HfGaInMgO6 [R3] was studied in DFT-PBEsol, where its ε(0) equals 15. Y2CaO4 [Fd-3m] was studied in r2SCAN+D3(BJ), where its ε(0) equals 12. Within DFT-r2SCAN, TaLa2NaO6 [P2_1/c] ((010) biaxial strain, ε_∥ = -2.4%, ε_⊥ = 0) is found to have an ε(0) of 22. Within DFT-PBEsol, NbTaMg4N6 [Cm] (at a pressure of 5 GPa) is found to have an ε(0) of 31. Within DFT-PBEsol, Sr2GeSe4 [Ama2] (-2.25% biaxial strain in the (001) plane) is found to have an ε(0) of 12. Hf3N4 [C2/m] (under biaxial strain of -2.25% in the (001) plane) was studied in DFT-r2SCAN (remark: doubtful), where its ε(0) equals 36. In experiments on Hf3N4 (amorphous), the static permittivity is 30 (film, grown by atomic layer deposition). PdRb2SSe [Imm2] was studied in DFT-PBEsol, where its ε(0) equals 10. LaHfNbO6 [P-31c] was studied in DFT-r2SCAN, where its ε(0) equals 29. Within DFT-PBEsol, Ga5PAs4 [I-4m2] (remark: doubtful) is found to have an ε(0) of 15. MoY6O12 [R-3] (uniaxial [11-20] strain of -3%) was studied in DFT-PBEsol, where its ε(0) equals 26. BaCu2GeS4 [P3121] (+0.8% biaxial strain in the (0001) plane) was studied in DFT-PBEsol (remark: doubtful), where its ε(0) equals 12. cubic BaZrO3 [Pm-3m] was studied in r2SCAN+D3(BJ)-ATM, where its ε(0) equals 52. When it is measured, the static permittivity is 43 (ceramic, at 1 MHz).